DFT results

HSE06 hybrid DFT run on ordered Hf0.5Zr0.5O2 (Pc), Ta substitutional on Hf adjacent to a Sc substitutional on Hf, polar orthorhombic phase, Hf and Zr in alternate (001) planes, charge -1, spin 1/2, about C1 symmetry, nucleus: Sc with 7 O at 2.07 to 2.39 Å, part of the defect, 3.52 Å from the atom with the most spin (remark: transition-metal guests' couplings missed their lab check) finished: ⁴⁵Sc principal hyperfine coupling constant (smallest in magnitude) = 0.04 MHz, ⁴⁵Sc A-tensor principal component of intermediate magnitude = -0.87 MHz, scandium-45 principal hyperfine parameter of greatest magnitude = -1.02 MHz, core-polarisation contribution to A_iso(⁴⁵Sc) = -0.19 MHz